an F-containing As vacancy near the interface of Al2O3 on an In-terminated InAs(001) surface (2.0 Å deep in InAs, from interface 1 at its cation-terminated top (001) face bordering Al2O3) was studied in HISS (remark: one site in one model; one charge is only metastable; includes a wider rearrangement of the stack; its depth differs with its charge; the same calculation in HSE06 missed its lab check), where its (+2/+1) charge transition level above the VBM of InAs equals 0.83 eV, its (+2/0) charge transition level above the VBM of InAs equals 0.80 eV and its (+1/0) charge transition level above the VBM of InAs equals 0.78 eV.

interstitial hydrogen near the interface of a HfO2 layer on In-terminated InAs(001) (1.8 Å into the InAs from interface 1, the upper cation-terminated (001) face of InAs against HfO2, bonded to 1 O at charge +1, bonded to 1 In at charge -1) was studied in TASK (remark: one site in one model; a metastable level in HSE06; the same calculation in HSE06 missed its lab check), where its (0/-1) charge transition level above the VBM of InAs equals 0.14 eV.